Calculated properties

In the lab, C (diamond, Fd-3m) at ambient pressure shows a smallest direct gap of 7.0 eV (approximate, optical spectrum threshold). We ran LDA on C (Fd-3m) (at 1.5 GPa) and found that its calculated smallest direct gap is 5.636 eV.
When W4Se7S (Cm) (-3% biaxial strain in the (001) plane, other dimensions held) is calculated with GFN1-xTB (tight binding), the calculated smallest direct gap is 1.353 eV.